DFT results

* Ge (germanium), substitutional Rh (Rh_{Ge}): DD-RSH-CAM shortest Rh–Ge separation, defect charge +1 2.39 Å, distance of the Rh atom from the lattice site, charge +1 0.10 Å, shortest Rh–Ge separation, defect charge 0 2.36 Å, distance of the Rh atom from the lattice site, charge 0 0.05 Å, shortest Rh–Ge separation, defect charge -1 2.31 Å, distance of the Rh atom from the lattice site, charge -1 0.31 Å
* alpha-GeTe (R3m), Rh on Ge's site: DD-RSH-CAM (remark: this charge state isn't settled) shortest Rh–Ge separation, defect charge -3 2.42 Å, distance of the Rh atom from the lattice site, charge -3 2.93 Å